Computed values

Q: What does r²SCAN+U give for SrFeO2I [C2/m, monoclinic]?
A: The E_form is -2.1 eV per atom.

Task: estimate the r2SCAN result for Y12Rh6Bi [Im-3].
Answer: E_form -0.7 eV per atom

Task: estimate the r2SCAN result for Li2HfTiPd2In2 [P-4m2, tetragonal].
Answer: E_form -0.5 eV per atom

Q: What does r2SCAN give for Gd3YC2Te2 [P3m1, trigonal]?
A: The E_form is -1.0 eV per atom.